Q: What does DD-RSH-CAM give for Hf on Al's site in InAl3As4 [P-43m] (an ordered alloy)?
A: The shortest Hf–As bond length, q = +1 is 2.61 Å, the displacement of Hf from the lattice site in charge state +1 is 0.02 Å, the shortest Hf–As bond length, q = 0 is 2.61 Å and the displacement of Hf from the lattice site in charge state 0 is 0.02 Å.